crystal & case & method & remark & result \\
\hline
amorphous InGaO_x (In/Ga = 1/5) & Ga atom (bonded to 5 O; 3.98 Å from the defect) at interstitial H (charge -1; as H on metal; nearest metals Ga at 1.5 Å, Ga at 2.7 Å, Ga at 2.9 Å, In at 3.2 Å and Ga at 3.3 Å) & r²SCAN & such values missed their lab check; a learned potential made the glass; usually not the lowest form at this charge; includes a lasting rearrangement of the glass & quadrupole coupling C_Q of ⁷¹Ga -27.1 MHz; field-gradient asymmetry η 0.64 \\
amorphous GaZnO_x (Ga/Zn = 5/1) & Ga atom (bonded to 4 O; 3.79 Å from the defect) at interstitial H (charge -1; as H on metal; nearest metals Ga at 1.5 Å, Ga at 2.4 Å, Ga at 2.6 Å, Ga at 3.0 Å and Ga at 3.1 Å) & r²SCAN & such values missed their lab check; a learned potential made the glass; usually not the lowest form at this charge & quadrupole coupling C_Q of ⁷¹Ga 25.8 MHz; field-gradient asymmetry η 0.13 \\
amorphous form of Ga$_2$O$_3$ & Ga atom (bonded to 4 O; 3.86 Å from the defect) at an O vacancy with one H 3.0 Å away (charge -1; as H on metal; the missing O was bonded to 3 Ga; the metals nearest to the vacant site are Ga at 1.5 Å, Ga at 1.8 Å, Ga at 2.3 Å, Ga at 3.2 Å and Ga at 3.5 Å) & HSE06 on r2SCAN geometries & such values missed their lab check; a learned potential made the glass; metals trap two of the electrons & quadrupole coupling C_Q of ⁷¹Ga 26.8 MHz \\
amorphous form of InGaZnO$_4$ & Ga atom (bonded to 4 O; to 5 O without the defect; 2.15 Å from the defect) at an O vacancy with one H 2.3 Å away (charge -1; as H on metal; the missing O was bonded to 3 In and 1 Ga; the metals nearest to the vacant site are In at 1.9 Å, In at 1.9 Å, Ga at 2.1 Å, In at 2.6 Å and Ga at 3.6 Å) & HSE06 on r2SCAN geometries & such values missed their lab check; a learned potential made the glass; it may ionize in a larger cell; metals trap two of the electrons, and in HSE06 such forms are almost never as stable as charge +1 & quadrupole coupling C_Q of ⁷¹Ga 21.6 MHz \\
amorphous indium gallium zinc oxide with an atomic ratio of In:Ga:Zn = 2:3:1 & Ga atom (bonded to 5 O; 2.87 Å from the defect) at interstitial H (charge +1; as a hydroxyl; nearest metals Ga at 2.5 Å, In at 2.6 Å, Ga at 2.7 Å, In at 2.9 Å and Ga at 2.9 Å) & r²SCAN & such values missed their lab check; a learned potential made the glass & quadrupole coupling C_Q of ⁷¹Ga -17.4 MHz; field-gradient asymmetry η 0.47 \\
amorphous In-Ga-Zn oxide (In:Ga:Zn = 1:2:1) & Ga atom (bonded to 4 O at 1.82 to 1.90 Å) (the higher in coupling of 2 such), defect-free, quenched sample 6 & HSE06 on r2SCAN geometries & such values missed their lab check; a learned potential made the glass & quadrupole coupling C_Q of ⁷¹Ga 16.9 MHz \\
amorphous InGaO_x (In/Ga = 1/1) & Ga atom (bonded to 5 O; to 4 O without the defect; 3.14 Å from the defect) at interstitial H (charge -1; as a hydroxyl; nearest metals In at 2.4 Å, Ga at 2.6 Å, In at 2.8 Å, Ga at 3.1 Å and Ga at 3.3 Å) & LAK on r2SCAN geometries & such values missed their lab check; a learned potential made the glass; metals trap two of the electrons, and in HSE06 such forms are almost never as stable as charge +1 & quadrupole coupling C_Q of ⁷¹Ga 20.6 MHz \\
amorphous indium gallium zinc oxide with an atomic ratio of In:Ga:Zn = 1:3:6 & Ga atom (bonded to 4 O; 2.76 Å from the defect) at an O vacancy (charge +2; the missing O was bonded to 1 Ga and 3 Zn; nearest metals Zn at 2.3 Å, Zn at 2.5 Å, Zn at 2.6 Å, Ga at 2.8 Å and Zn at 3.2 Å) & r²SCAN & such values missed their lab check; a learned potential made the glass; includes a lasting rearrangement of the glass & quadrupole coupling C_Q of ⁷¹Ga -19.6 MHz; field-gradient asymmetry η 0.77 \\
amorphous InGaO_x (In/Ga = 1/2) & Ga atom (bonded to 4 O at 1.83 to 1.87 Å) (the higher in coupling of 2 such), defect-free, quenched sample 6 & HSE06 on r2SCAN geometries & such values missed their lab check; a learned potential made the glass & quadrupole coupling C_Q of ⁷¹Ga 15.9 MHz \\
amorphous GaZnO_x (Ga/Zn = 2/1) & Ga atom (bonded to 5 O at 1.88 to 2.03 Å), defect-free, quenched sample 3 & HSE06 on r2SCAN geometries & such values missed their lab check; a learned potential made the glass; the sign means little, as η is near 1 & quadrupole coupling C_Q of ⁷¹Ga -14.0 MHz \\
amorphous GaZnO_x (Ga/Zn = 1/1) & Ga atom (bonded to 4 O; 2.83 Å from the defect) at interstitial H (charge -1; as H on metal; nearest metals Zn at 1.6 Å, Zn at 2.2 Å, Zn at 2.4 Å, Zn at 2.8 Å and Ga at 2.8 Å) & LAK on r2SCAN geometries & such values missed their lab check; a learned potential made the glass; usually not the lowest form at this charge; includes a lasting rearrangement of the glass & quadrupole coupling C_Q of ⁷¹Ga 18.6 MHz \\
amorphous InGaO_x (In/Ga = 3/1) & Ga atom (bonded to 4 O; 3.29 Å from the defect) at an O vacancy holding one H (charge -1; as H on metal; the missing O was bonded to 3 In and 1 Ga; nearest metals In at 1.9 Å, In at 2.0 Å, Ga at 2.1 Å, In at 2.7 Å and Ga at 3.7 Å) & HSE06 on r2SCAN geometries & such values missed their lab check; a learned potential made the glass; it may ionize in a larger cell; metals trap two of the electrons, and in HSE06 such forms are almost never as stable as charge +1 & quadrupole coupling C_Q of ⁷¹Ga 22.4 MHz \\
amorphous indium gallium zinc oxide with an atomic ratio of In:Ga:Zn = 1:4:1 & Ga atom (bonded to 5 O at 1.87 to 2.13 Å), defect-free, quenched sample 5 & r²SCAN & such values missed their lab check; a learned potential made the glass & quadrupole coupling C_Q of ⁷¹Ga -13.1 MHz; field-gradient asymmetry η 0.76 \\
amorphous indium gallium zinc oxide with an atomic ratio of In:Ga:Zn = 1:3:2 & Ga atom (bonded to 4 O; 3.35 Å from the defect) at interstitial H (charge +1; as a hydroxyl; nearest metals Ga at 2.3 Å, Zn at 2.4 Å, Zn at 2.4 Å, Ga at 2.7 Å and Zn at 2.7 Å) & LAK on r2SCAN geometries & such values missed their lab check; a learned potential made the glass & quadrupole coupling C_Q of ⁷¹Ga 13.7 MHz \\
amorphous GaZnO_x (Ga/Zn = 1/5) & Ga atom (bonded to 4 O; 3.85 Å from the defect) at interstitial H (charge +1; as a hydroxyl; nearest metals Zn at 2.5 Å, Zn at 2.6 Å, Zn at 2.6 Å, Zn at 2.7 Å and Zn at 2.7 Å) & HSE06 on r2SCAN geometries & such values missed their lab check; a learned potential made the glass; includes a lasting rearrangement of the glass; the sign means little, as η is near 1 & quadrupole coupling C_Q of ⁷¹Ga 8.8 MHz \\
amorphous GaZnO_x (Ga/Zn = 1/2) & Ga atom (bonded to 5 O; to 4 O without the defect; 3.69 Å from the defect) at an O vacancy holding one H (charge +1; as H on metal; the missing O was bonded to 2 Ga and 1 Zn; nearest metals Ga at 2.1 Å, Zn at 2.3 Å, Ga at 2.4 Å, Ga at 3.0 Å and Zn at 3.2 Å) & LAK on r2SCAN geometries & such values missed their lab check; a learned potential made the glass; includes a lasting rearrangement of the glass & quadrupole coupling C_Q of ⁷¹Ga -18.1 MHz \\
amorphous InGaO_x (In/Ga = 2/1) & Ga atom (bonded to 4 O; 3.33 Å from the defect) at interstitial H (charge -1; as H on metal; nearest metals In at 1.9 Å, In at 1.9 Å, Ga at 2.3 Å, In at 3.2 Å and Ga at 3.3 Å) & HSE06 on r2SCAN geometries & such values missed their lab check; a learned potential made the glass; usually not the lowest form at this charge & quadrupole coupling C_Q of ⁷¹Ga 25.6 MHz \\
amorphous indium gallium zinc oxide with an atomic ratio of In:Ga:Zn = 2:1:1 & Ga atom (bonded to 4 O; 3.26 Å from the defect) at an O vacancy (charge 0; the missing O was bonded to 3 In and 1 Zn; nearest metals In at 1.8 Å, Zn at 2.1 Å, In at 2.3 Å, In at 2.3 Å and Ga at 3.3 Å) & LAK on r2SCAN geometries & such values missed their lab check; a learned potential made the glass; the sign means little, as η is near 1 & quadrupole coupling C_Q of ⁷¹Ga 15.9 MHz \\
amorphous indium gallium zinc oxide with an atomic ratio of In:Ga:Zn = 2:1:3 & Ga atom (bonded to 4 O; 3.77 Å from the defect) at an O vacancy with one H 3.7 Å away (charge +1; as H on metal; the missing O was bonded to 3 In and 2 Zn; the metals nearest to the vacant site are Zn at 2.2 Å, In at 2.2 Å, In at 2.3 Å, In at 2.5 Å and Zn at 2.5 Å) & LAK on r2SCAN geometries & such values missed their lab check; a learned potential made the glass & quadrupole coupling C_Q of ⁷¹Ga 17.4 MHz \\